According to r2SCAN on r2SCAN+rVV10 geometries, one Cl2 molecule in non-crystalline GeS2 (remark: not checked against measurements; a learned potential made the glass; for the intact gas, which may also react with the glass) has a median over 5 cells of the minimum solution energy (relative to the free gas, negative if bound) of -0.14 eV. According to DFT-HSE06, the (Fe(Ga)–In(Ga)) defect complex in wurtzite GaN (charge 0, spin 5/2, about Cs symmetry, nucleus: In with 4 N at 2.10 to 2.11 Å, part of the defect, 3.21 Å from the atom with the most spin) (remark: the isotropic part lacks core polarization) has a smallest-magnitude principal component of the indium-115 hyperfine interaction of 4.84 MHz, a principal ¹¹⁵In hyperfine coupling constant of intermediate magnitude of 5.55 MHz and an A(¹¹⁵In) principal value (largest in magnitude) of 9.78 MHz. At the RPBE//rev-vdW-DF2 level, the reaction CH3CH2OH* → CH3CHOH* + H* on Mo(110) precovered with 8.9 Cl per nm² (1.12 nm² cell) (remark: the layer rearranges into a higher form than its reference, and a lower one may exist; an adsorbed state may be short-lived; only an estimate, as no saddle converged; the top lies below the separated reactants or products) shows a reverse activation barrier from the separately adsorbed products of -0.46 eV. At the r2SCAN+rVV10 level, a single Mo adatom at a square-microfacet (A-type) step on the Zn(0001) surface (remark: the adatom is metastable, as it's lower once it enters or rearranges the surface; the adatom is partly embedded, or the surface buckles under it; probably depends on the cell's size; functionals disagree on its spin) shows a distance to the nearest Zn atom at the step's foot of 2.42 Å, an adatom Bader charge at the step's foot of 0.26 e and an absolute Hirshfeld spin moment at the foot of the step of 1.06 μB. At the rev-vdW-DF2 level, AlH(acac)* → AlH* + acac* on the Al-terminated NiAl(100) surface (acac: acetylacetonate) (remark: this method puts whole depositions too far uphill) shows an energy change of the surface reaction, each species adsorbed on its own of -0.13 eV. At the DD-PBE0 level, F on O's site in amorphous In-Zn oxide (In:Zn = 1:5) (at an O site originally bonded to Zn at 1.93 Å, Zn at 1.99 Å, Zn at 2.04 Å, Zn at 2.07 Å) (remark: a learned potential made the glass; not checked against measurements; one site in one model) shows a reaction energy E_r for occupying the vacant O site from ½F2 (charge state going from 0 to +1, electron chemical potential at the CBM, negative if downhill) of -5.19 eV and a reaction energy E_r for occupying the vacant O site from ½F2 (charge state going from +2 to +1, electron chemical potential at the CBM, negative if downhill) of -4.93 eV. At the DFT-r2SCAN level, an H atom (neighbours In at 1.84 Å (which has 4 O), In at 1.95 Å (5 O); nearest O at 2.53 and 2.68 Å) at an O vacancy holding one H (charge -1; as H on metal; the missing O was bonded to 4 In; nearest metals In at 1.9 Å, In at 2.1 Å, In at 2.4 Å, In at 2.9 Å and Ga at 3.5 Å) in a-InGaZnO (In:Ga:Zn = 3:2:1) (remark: such values missed their lab check, which had only other elements; a learned potential made the glass; it may ionize in a larger cell; metals trap two of the electrons, and in HSE06 such forms are almost never as stable as charge +1) shows a ²H C_Q of 0.057 MHz and an EFG tensor asymmetry of 0.21. At the HSE06-D3//r2SCAN+rVV10 level, N2H4 adsorbate on the clean (110) face of rutile-structured SnO2 (non-dissociative adsorption, θ = 0.78 nm⁻²) (remark: depends on the slab's thickness) shows an E_slab+ads − E_slab − E_ads,free of -2.42 eV. At the DFT-r2SCAN level, an O atom (bonded to 4 In; 2.78 Å from the defect) at an O vacancy with one H 2.6 Å away (charge -1; as H on metal; the missing O was bonded to 4 In; the metals nearest to the vacant site are In at 1.8 Å, In at 2.1 Å, In at 2.3 Å, In at 3.0 Å and In at 3.9 Å) in amorphous In2O3 (a-In2O3) (remark: not checked against measurements; a learned potential made the glass; it may ionize in a larger cell; metals trap two of the electrons, and in HSE06 such forms are almost never as stable as charge +1; without the cell's charged background, about 0.2 eV higher per unit of positive charge; with the core hole its sign may differ) shows an initial-state O 1s core-level shift (CLS) from the mean O binding energy in the defect-free film of -0.06 eV and an initial-state O 1s core-level shift (CLS) from the same atom's binding energy in the pristine structure of -0.25 eV. At the HSE06 on r2SCAN geometries level, an O atom (bonded to 2 In and 1 Ga; 2.74 Å from the defect) at an O vacancy with one H 3.4 Å away (charge -1; as H on metal; the missing O was bonded to 1 In, 1 Ga and 2 Zn; the metals nearest to the vacant site are In at 1.4 Å, In at 2.1 Å, In at 2.1 Å, Zn at 3.0 Å and Ga at 3.4 Å) in a-InGaZnO (In:Ga:Zn = 4:2:3) (remark: such values missed their lab check; a learned potential made the glass; metals trap two of the electrons, and in HSE06 such forms are almost never as stable as charge +1) shows a ¹⁷O C_Q of 5.04 MHz. At the r2SCAN+rVV10 level, the band of the Si-O stretch of OH bonded to Si (mixed with the bend of OH bonded to Si; motion of the slab's own bonds; one mode per cell) at the reacting site before the step Hf-O-H* + Hf(NMe2)4 → Hf-O-Hf(NMe2)3* + HNMe2 (earlier: HfCl4 binds at O-H and loses Cl as HCl, then H2O replaces the grafted group's Cl with OH, releasing HCl (three times)) on α-cristobalite SiO2(101) with 4.9 single silanols per nm² (1.6 nm² cell) (remark: such values missed their lab check in r2SCAN+rVV10) shows a harmonic vibrational frequency of 934 cm^-1. At the G0W0@ωB97X-D3(BJ)//ωB97X-D3(BJ) level, gaseous HMe-amd (name: N,N'-dimethylacetamidine) (remark: not checked against measurements) shows an ionisation energy of occupied level 14, counted from the highest, degenerate levels grouped of 22.1 eV, an ionisation energy of occupied level 15, counted from the highest, degenerate levels grouped of 23.9 eV, an ionisation energy of occupied level 16, counted from the highest, degenerate levels grouped of 27.0 eV and an ionisation energy of occupied level 17, counted from the highest, degenerate levels grouped of 29.3 eV. At the DFT-r2SCAN level, the point defect Si(Ti) in intermetallic RuTi (Pm-3m) shows a Bader charge on Si of 0.15 e, a local magnetic moment on Si of 0 μB, a relaxation volume of -4.6 Å^3, a shortest silicon-ruthenium distance of 2.63 Å and a shortest silicon-titanium distance of 3.02 Å. At the r2SCAN+rVV10//rev-vdW-DF2 level, the reaction Ir(acac)(CO)2* → Ir(CH3C(O)CC(CH3)O)(CO)2* + H* on Ir(211) precovered with 5.5 H per nm² (1.82 nm² cell, acac: acetylacetonate) (remark: the same calculation in rev-vdW-DF2 missed its lab check on clean surfaces' barriers; an adsorbed state may be short-lived; the barrier may be far too high, as the path may not begin at the reactant's lowest pose) shows an energy barrier for the surface reaction from the adsorbed initial state of 0.76 eV. At the rev-vdW-DF2 level, Ni/Si-terminated NiSi(010) with N at the transition state for inward diffusion (axes b < a < c, the most weakly bound atom of an adsorbed layer of 5.2 N atoms/nm² (3 per cell), with the others left on the surface, between its most stable site on the surface and that up to 2.15 Å deep) shows a maximum host displacement Δr_max due to all N atoms in the cell of 1.06 Å and an E_strain of the host lattice (whole cell, due to all N atoms) of 1.64 eV. At the r2SCAN on r2SCAN+rVV10 geometries level, a Cl atom (bonded to Al, and to Zr of the surface; accepting an H bond from O) of intact adsorbed AlCl3 on hydroxylated monoclinic ZrO2(-111), with 4.5 bridging OH per nm² (coverage 0.75 per nm²) (remark: a bond of the surface opens) shows a Cl Bader charge (ground state) of -0.78 e, a QTAIM charge of Cl in the presence of the core hole, including the hole's charge of -0.02 e and an increase in the adsorbate's Bader electron population with the core hole (an overestimate of the charge transfer) of 0.19. At the rev-vdW-DF2 + harmonic transition-state theory level, inward diffusion of F at the Si-terminated ZrSi2(021) surface (axes c < a < b, 1.6 F atoms/nm², from its most stable site up to 2.58 Å deep to that 2.58 to 5.16 Å deep) (remark: not checked against measurements; the saddle leads to a state with a displaced host atom) shows a decimal logarithm of the rate constant k in reciprocal seconds at 200 °C of 4.0, a decimal logarithm of the rate constant k in reciprocal seconds at 300 °C of 5.5 and a decimal logarithm of the rate constant k in reciprocal seconds at 400 °C of 6.6. According to HSE06 on r2SCAN geometries, an O atom (bonded to 2 In and 2 Zn; to 1 In and 2 Zn without the defect; 3.68 Å from the defect) at interstitial H (charge +1; as a hydroxyl; nearest metals Zn at 2.5 Å, In at 2.6 Å, In at 2.6 Å, In at 2.7 Å and In at 3.1 Å) in indium zinc oxide (amorphous, 1 In per 1 Zn) (remark: such values missed their lab check; a learned potential made the glass; includes a lasting rearrangement of the glass) has a ¹⁷O C_Q of -2.32 MHz. According to harmonic transition-state theory on optB88-vdW//rev-vdW-DF2, the reaction RuCl2(CO)3* → RuCl2(CO)2* + CO* on Al-terminated RuAl(100) precovered with 14.9 Al per nm² (1.07 nm² cell) (remark: the same calculation in rev-vdW-DF2 missed its lab check on clean surfaces' barriers; it may split as it lands; the layer is metastable; only an estimate, as no saddle converged; may be too fast, as any rise to the separated fragments isn't counted; further bonds break past the saddle) has a log10(k_f/s⁻¹) at 200 °C of 4.9, a log10(k_f/s⁻¹) at 300 °C of 6.3 and a log10(k_f/s⁻¹) at 400 °C of 7.3. According to rev-vdW-DF2 on r2SCAN+rVV10 geometries, one V atom on free-standing single-layer 1T-PtSe2 with one Pt atom removed (remark: not checked against measurements; the top is a crossing of two electronic states; a trap on the path costs more to leave; from below, a trap on the path costs more to leave; assumes that the spin changes freely; leaving the opening costs more) has an E_b(top→bottom) through the sheet, referenced to the landing site of 0.07 eV and a ΔE‡ for upward passage through the sheet, relative to the landing site on the lower face of 1.50 eV. At the CCSD(T)//ωB97X-D3(BJ) level, gaseous VCpF (name: (cyclopentadienyl)fluorovanadium) (remark: not checked against measurements; a ground state's spin is unsure; the ion is at best metastable) shows an anion vertical electron detachment energy (VEDE) of 0.36 eV. According to HSE06 on r2SCAN geometries, an O atom (bonded to 2 Ga and 1 Zn; 3.57 Å from the defect) at an O vacancy holding one H (charge +1; as H on metal; the missing O was bonded to 2 Ga and 1 Zn; nearest metals Ga at 1.9 Å, Ga at 2.0 Å, Zn at 2.6 Å, Zn at 3.0 Å and Zn at 3.4 Å) in amorphous Ga-Zn oxide (Ga:Zn = 1:5) (remark: such values missed their lab check; a learned potential made the glass) has a ¹⁷O C_Q of 5.58 MHz. At the r2SCAN+rVV10 level, the reaction AsH3(g) → AsH2* + H* (dissociative adsorption; AsH2 goes to the Ga atom and H to the Bi atom) at two bonded surface atoms (bare Ga and bare Bi) on clean GaAs (110) (surface supercell of 1.35 nm²) (remark: not checked against measurements) shows an adsorption energy before reaction (negative if bound) of -0.65 eV and a reaction energy ΔE, separated reactants → product of -0.10 eV. According to DFT-HSE06, the (Ge(Al)–N(O)) defect complex in α-Al2O3 (R-3c) (charge +1, spin 1/2, about C1 symmetry, nucleus: Al with 5 O at 1.86 to 1.98 Å and 1 N at 1.92 Å, 1.92 Å from the atom with the most spin) (remark: the isotropic part lacks core polarization) has an isotropic hyperfine parameter a for ²⁷Al of -21.2 MHz and a ²⁷Al anisotropic hyperfine constant b (A∥ = a + 2b) of 1.16 MHz.